Simulation summary

formula	space group	case	functional	remark	result
aqueous reaction SiF3-N(SiH3)2 + F⁻ (Si–N cleavage, SiN_x cluster model)	-	6 additional explicit water molecules, 1 M etchant, associative mechanism	ωB97M-V/SMD//B3LYP-D4	this method missed its lab check; the change with temperature is unreliable; ωB97M-V's Si-N barriers are far below those from measured etch rates	Gibbs free energy of activation ΔG‡ at 80 °C for the greatest climb from the reactants or any previously reached minimum 51.0 kJ mol⁻¹; base-10 logarithm of the per-bond Eyring rate in s⁻¹ at 80 °C and an etchant concentration of 1 mol L⁻¹ 5.3
Cu	Fm-3m	ordered alloy with Ge on 1 of 16 Cu sites, neutral Cu15Ge cell of symmetry Im-3m, in tension along [110], other stresses relaxed	r2SCAN	-	length of the most stretched Cu–Cu bond at 0% tensile strain 2.560 Å; length of the most stretched Cu–Cu bond at 1% tensile strain 2.587 Å; length of the most stretched Cu–Cu bond at 2.5% tensile strain 2.627 Å; length of the most stretched Cu–Cu bond at 5% tensile strain 2.694 Å; length of the most stretched Cu–Cu bond at 6.2% tensile strain 2.727 Å; length of the most stretched Cu–Cu bond at 7.5% tensile strain 2.759 Å
CH3CH(CH3)NH2 adsorbed on the Al/Cu-terminated (001) surface of η2-CuAl, indexed with b < c < a	-	-	optB88-vdW//rev-vdW-DF2	the same calculation in rev-vdW-DF2 missed its lab check on binding energies	ΔG_ads (harmonic approximation, 200 °C, 10 Pa) -0.19 eV; ΔG_ads (harmonic approximation, 300 °C, 10 Pa) 0.06 eV; ΔG_ads (harmonic approximation, 400 °C, 10 Pa) 0.31 eV
free-standing (111) slab of nonpolar orthorhombic (Pbcn) ZrO2 with 5 cation layers	-	Miller indices referred to a 5.0 × 5.6 × 5.2 Å cell, 1 HF adsorbed per 48 Å² surface cell on each side	r²SCAN+rVV10	not checked against measurements; the Pbcn crystal isn't quite a minimum; the bare film is only metastable; it may have no barrier to the lower form; sensitive to the arrangement of H; only metastable	ionisation potential shift relative to the clean slab (measured from the bulk valence band maximum, averaged over the two faces) 0.05 eV
reaction Rh(acac)(cod)* → Rh(acac)* + cod* on Rh(111) precovered with 10.2 H per nm²	-	1.57 nm² cell, acac: acetylacetonate, cod: 1,5-cyclooctadiene	rev-vdW-DF2	this method missed its lab check on clean surfaces' barriers; the clean surface's value is doubtful; only an estimate, as no saddle converged	ETS(covered) − ETS(clean), both relative to the gas phase 0.68 eV
one Xe atom on free-standing monolayer h-BN with a triangular 16-atom hole (ten B and six N) whose 12 rim atoms are replaced by O	-	relaxed defect has inequivalent sides, one taken as the top	RPBE-D3(0) on r²SCAN+rVV10 geometries	r2SCAN+rVV10 missed its lab check on the few such cases measured	physisorption energy on the upper side, negative if bound -0.153 eV
R3m InGaZnO4 with Pb substituted for 6.25% of the Ga atoms (7.7×10²⁰ cm⁻³)	-	crystal with Ga and Zn in separate layers, periodic array of neutral dopants, at the undoped r2SCAN lattice, no spin-orbit coupling	r2SCAN	not checked against measurements; its carriers are neither clearly free nor bound	theoretical ε̄_s(maj) − EV of the in-gap Pb s level, majority spin 1.39 eV; theoretical majority-spin Pb s gap-level bottom above the VBM 1.32 eV; theoretical top of the majority-spin Pb s impurity band in the band gap, measured from the valence band maximum 1.44 eV; filling of the majority-spin Pb s level in the gap 96 %; localisation on Pb of the majority-spin Pb s defect level in the gap 32 %
rearranged form of hydroxylated hexagonal La2O3(0001), with OH	-	recoil ejection of OH from the surface, individual trajectory after a 6.239 eV surface-normal kick toward the vacuum on OH as a whole, linked to the slab by 2 O–La bonds, its O located 0.76 Å below the uppermost atom, 1.20 nm² cell at 0 K	r²SCAN molecular dynamics	-	potential energy gained by the system at time 6.49 fs 0.54 eV; potential energy gained by the system at time 13.42 fs 1.43 eV; potential energy gained by the system at time 19.66 fs 2.07 eV; potential energy gained by the system at time 27.79 fs 2.70 eV; potential energy gained by the system at time 36.62 fs 3.24 eV; potential energy gained by the system at time 45.62 fs 3.67 eV